Simulation summary

Within HSE, Mg6CuAl (space group Amm2) (remark: doubtful) is found to have a D(E) averaged from about 0.2 eV below to about 0.2 eV above EF of 0.289 states/eV per atom. Within GGA-PBEsol, Rb4Pt2S2TeSe (space group Cm) (remark: without LO-TO splitting) is found to have a highest Γ-point phonon frequency of 312 cm⁻¹.